Ru(C2H5)(CO)2* → Ru(CO)2* + C2H5* on Ru(10-11) by rev-vdW-DF2 (remark: this method missed its lab check; the barrier may be far too high, as the path may not begin at the reactant's lowest pose) -> barrier height from the adsorbed reactant to the transition state 0.58 eV
the reaction Mo(CH2CHCH2)(CO)2* → Mo(CO)2* + CH2CHCH2* on Mo(321) by RPBE//rev-vdW-DF2 (remark: the barrier may be far too high, as the path may not begin at the reactant's lowest pose; DFT didn't follow the whole path) -> barrier height from the adsorbed reactant to the transition state 0.99 eV